{"formula": "γ-Fe", "measured": "C11 = 154 GPa (γ (fcc), single crystal, 1428 K, adiabatic, approximate), C12 = 122 GPa (γ (fcc), single crystal, 1428 K, adiabatic, approximate), C44 = 77 GPa (γ (fcc), single crystal, 1428 K, adiabatic, approximate)", "xc": "LAK", "remark": "not the ground state; doubtful", "elastic constant C11 [GPa]": 118.5, "elastic constant C12 [GPa]": 173.2, "elastic constant C44 [GPa]": 119.6}
{"formula": "K5LiSe3", "sg": "P-62m", "xc": "GGA-PBE", "remark": "doubtful: the cell is unstable against strain in DFT", "elastic constant C11 [GPa]": 25.73, "elastic constant C12 [GPa]": 21.71, "elastic constant C13 [GPa]": 0.84, "elastic constant C33 [GPa]": 24.08, "elastic constant C44 [GPa]": -7.27}
{"formula": "CdSnCs2I6", "sg": "P4/m", "xc": "PET-OMat-S (machine-learned potential)", "elastic constant C11 [GPa]": 15.98, "elastic constant C12 [GPa]": 5.65, "elastic constant C13 [GPa]": 17.60, "elastic constant C33 [GPa]": 24.88, "elastic constant C44 [GPa]": 5.59}
{"formula": "Ga2CdSiO6", "sg": "P-6m2", "xc": "SevenNet-l3i5 (machine-learned potential)", "elastic constant C11 [GPa]": 107.7, "elastic constant C12 [GPa]": 253.2, "elastic constant C13 [GPa]": 29.98, "elastic constant C33 [GPa]": 20.55, "elastic constant C44 [GPa]": 17.06}
{"formula": "AlBiCe2O6", "sg": "P4/mmm", "xc": "MACE-MPA-0 (machine-learned potential)", "elastic constant C11 [GPa]": 225.3, "elastic constant C12 [GPa]": 156.9, "elastic constant C13 [GPa]": 75.10, "elastic constant C33 [GPa]": 261.1, "elastic constant C44 [GPa]": -21.83}
{"formula": "VTiSr2Te6", "sg": "P-3m1", "xc": "MACE-MPA-0 (machine-learned potential)", "elastic constant C11 [GPa]": 45.15, "elastic constant C12 [GPa]": 31.50, "elastic constant C13 [GPa]": 20.92, "elastic constant C33 [GPa]": 33.94, "elastic constant C44 [GPa]": -25.50}
{"formula": "Ag3CsO2", "sg": "P-3m1", "xc": "MACE-MPA-0 (machine-learned potential)", "elastic constant C11 [GPa]": 26.60, "elastic constant C12 [GPa]": 14.01, "elastic constant C13 [GPa]": 3.70, "elastic constant C33 [GPa]": 16.60, "elastic constant C44 [GPa]": 1.53}
{"formula": "CuSbPCl", "sg": "P3m1", "xc": "MACE-MPA-0+D3(BJ) (machine-learned potential)", "elastic constant C11 [GPa]": 64.94, "elastic constant C12 [GPa]": 34.41, "elastic constant C13 [GPa]": 32.92, "elastic constant C33 [GPa]": 106.7, "elastic constant C44 [GPa]": 4.86}
{"formula": "ScLaO3", "sg": "P3m1", "xc": "MACE-MPA-0 (machine-learned potential)", "elastic constant C11 [GPa]": 152.2, "elastic constant C12 [GPa]": 132.9, "elastic constant C13 [GPa]": 62.25, "elastic constant C33 [GPa]": 118.0, "elastic constant C44 [GPa]": 45.12}
{"formula": "SnAgIn2", "sg": "P-3m1", "xc": "SevenNet-0 (machine-learned potential)", "remark": "doubtful: it relaxed to a cell whose proportions differ from the given one's by over 8%", "elastic constant C11 [GPa]": 41.72, "elastic constant C12 [GPa]": 42.01, "elastic constant C13 [GPa]": 40.54, "elastic constant C33 [GPa]": 55.65, "elastic constant C44 [GPa]": -2.26}
{"formula": "BiKO2", "sg": "P4mm", "xc": "SevenNet-l3i5 (machine-learned potential)", "remark": "doubtful: it relaxed to a cell whose proportions differ from the given one's by over 8%", "elastic constant C11 [GPa]": 32.65, "elastic constant C12 [GPa]": 77.00, "elastic constant C13 [GPa]": 16.91, "elastic constant C33 [GPa]": 17.98, "elastic constant C44 [GPa]": 14.23}
{"formula": "LiPb", "sg": "P4/mmm", "xc": "r²SCAN", "remark": "doubtful: the k-mesh, or the interpolation on it, may be too coarse", "elastic constant C11 [GPa]": 53.68, "elastic constant C12 [GPa]": 26.59, "elastic constant C13 [GPa]": 29.53, "elastic constant C33 [GPa]": 42.72}
{"formula": "Na4BN2Cl", "sg": "P4/mmm", "xc": "GGA-PBEsol", "elastic constant C11 [GPa]": 57.87, "elastic constant C12 [GPa]": 16.33, "elastic constant C13 [GPa]": -0.56, "elastic constant C33 [GPa]": 0.48, "elastic constant C44 [GPa]": -1.62}
{"formula": "YScO3", "sg": "P3m1", "xc": "GGA-PBE", "remark": "doubtful: the cell is unstable against strain in DFT", "elastic constant C11 [GPa]": 241.3, "elastic constant C12 [GPa]": 146.3, "elastic constant C13 [GPa]": 89.97, "elastic constant C33 [GPa]": 153.6, "elastic constant C44 [GPa]": 71.00}
{"formula": "Ta2LaCeS2", "sg": "P4mm", "xc": "SevenNet-l3i5 (machine-learned potential)", "elastic constant C11 [GPa]": 117.2, "elastic constant C12 [GPa]": 105.4, "elastic constant C13 [GPa]": 56.13, "elastic constant C33 [GPa]": 93.59, "elastic constant C44 [GPa]": -42.23}
{"formula": "Ni2CoMn", "sg": "R3m", "xc": "MACE-MPA-0 (machine-learned potential)", "elastic constant C11 [GPa]": 309.1, "elastic constant C12 [GPa]": 131.5, "elastic constant C13 [GPa]": 78.77, "elastic constant C33 [GPa]": 322.4, "elastic constant C44 [GPa]": 47.65}
{"formula": "HfSiC2", "sg": "P3m1", "xc": "GGA-PBE", "remark": "doubtful: the cell is unstable against strain in DFT", "elastic constant C11 [GPa]": 284.9, "elastic constant C12 [GPa]": 95.51, "elastic constant C13 [GPa]": 94.21, "elastic constant C33 [GPa]": 355.7, "elastic constant C44 [GPa]": -5.42}
{"formula": "ordered MgGe0.5Si0.5O3", "sg": "R3", "case": "R3 ordering, 12% unlike pairs", "xc": "rigid-ion Morse (force field)", "elastic constant C11 [GPa]": -175.0, "elastic constant C12 [GPa]": 633.9, "elastic constant C13 [GPa]": 68.99, "elastic constant C33 [GPa]": 258.1, "elastic constant C44 [GPa]": -244.8, "highest zone-centre vibration of the computed cell [cm⁻¹]": 924.6}
{"formula": "GeMoCSn", "sg": "P3m1", "xc": "SevenNet-l3i5 (machine-learned potential)", "elastic constant C11 [GPa]": 115.9, "elastic constant C12 [GPa]": 78.53, "elastic constant C13 [GPa]": 68.68, "elastic constant C33 [GPa]": 152.4, "elastic constant C44 [GPa]": -0.76}
{"formula": "AgI", "sg": "Pm-3m", "xc": "PET-OMAD-S (machine-learned potential)", "remark": "doubtful: the cell is unstable against strain in DFT", "elastic constant C11 [GPa]": 82.68, "elastic constant C12 [GPa]": 21.24, "elastic constant C44 [GPa]": -21.29}
{"formula": "face-centered cubic Ta", "xc": "GGA-PBE", "remark": "doubtful: the cell is unstable against strain in DFT", "elastic constant C11 [GPa]": 115.6, "elastic constant C12 [GPa]": 226.5, "elastic constant C44 [GPa]": 64.55}
{"formula": "ordered Sb0.5As2.5Ga2", "sg": "I-4", "xc": "GGA-PBEsol", "remark": "doubtful: the cell is unstable against strain in DFT", "elastic constant C11 [GPa]": 65.86, "elastic constant C12 [GPa]": 58.29, "elastic constant C13 [GPa]": 49.89, "elastic constant C33 [GPa]": 86.02, "elastic constant C44 [GPa]": -8.63}
{"formula": "SnAlTi2", "sg": "P6_3/mmc", "xc": "PET-OMat-S (machine-learned potential)", "elastic constant C11 [GPa]": 82.32, "elastic constant C12 [GPa]": 130.5, "elastic constant C13 [GPa]": 78.02, "elastic constant C33 [GPa]": 157.8, "elastic constant C44 [GPa]": 35.65}
{"formula": "KTl2AsO4", "sg": "I-42m", "xc": "r²SCAN", "remark": "doubtful: the cell is unstable against strain in DFT", "elastic constant C11 [GPa]": 68.31, "elastic constant C12 [GPa]": 40.23, "elastic constant C13 [GPa]": 24.51, "elastic constant C33 [GPa]": 52.90, "elastic constant C44 [GPa]": -1.29}